[HISS] C5H5NTe3 [P-1, triclinic], +2.4% biaxial (001) strain at constant perpendicular cell length: calculated E_g = 0.9 eV
[HSE] Zr4Ir4Si3Ge [Pm, monoclinic], -3% uniaxial strain parallel to [100]: calculated E_g = 0.0 eV
[GW (G0W0 from r²SCAN)] Sr2PdH4 [I4/mmm, tetragonal], in the unit cell of Ca2PdH4: calculated E_g = 1.3 eV
[r²SCAN+rVV10] Sc4FePd2Zn [R-3m]: calculated E_g = 0.0 eV